RPBE//rev-vdW-DF2 predicts that SiH<sub>2</sub>OH adsorbed on the Ru(0001) surface (remark: the same calculation in rev-vdW-DF2 missed its lab check; a bond is so stretched that an adsorbate may be little more than its pieces; some starts fell apart, so it may be short-lived) has a formation energy (against H2O(g), SiH4(g) and H2(g)) of -2.46 eV.
optB88-vdW//rev-vdW-DF2 gives cyclo-C(CH<sub>3</sub>)(O)CHCHCHCHCH adsorbed on Mo(110) (remark: the same calculation in rev-vdW-DF2 missed its lab check) a formation energy (against CH4(g), H2O(g) and H2(g)) of 4.31 eV.
HSE06 (relaxed in HSE06) predicts that interstitial F in amorphous InGaZnO4 of low density (5.53 g/cm³) (at a site where it rests at charge -1 as a fluoride ion, with F bonded to Ga at 2.00 Å, In at 2.20 Å, Fermi level at the conduction band minimum, against ½F2) (remark: a learned potential made the glass; not checked against measurements; one site in one model) has a formation energy (charge -1) of -3.14 eV.